Calculated properties

compound & space group & system & method & remark & result \\
\hline
TiMoRe2 & Fm-3m & (110) surface, 6.6 Å film & r2SCAN+SOC & - & work function 4.80 eV \\
W2As3 & No. 12 & Si at the As position (site 2 of 3), 16.7% Si & PBE & - & density of states within about 0.4 eV of the Fermi level 0.420 states/eV per atom \\
CaCrF4 & I4/mcm & - & PBEsol & - & largest spin moment on one atom 3.424 μB \\
MgCd3S4(010) surface & No. 11 & 3.8 Å film & PBEsol+D3 & doubtful: it includes the strain energy of another functional's geometry & surface energy 0.87 J/m² \\
HfSSe & - & two-dimensional crystal & AM05 & - & electron affinity 5.12 eV \\
HgMg3S2Se2(11-20) surface & No. 156 & 8.3 Å film & LDA & doubtful: it includes the strain energy of another functional's geometry & surface energy 0.58 J/m² \\
ε-FeSi & No. 198 & As at the Si position, 1 in 16 & r2SCAN & doubtful: the cells may be in different spin or electronic states, so their differences needn't come from the stated change & substitution energy 0.96 eV \\
AsSbI6 & No. 146 & two-dimensional crystal, 1 layer & SevenNet-0+D3(BJ) (machine-learned potential) & - & cleavage energy 0.22 J/m² \\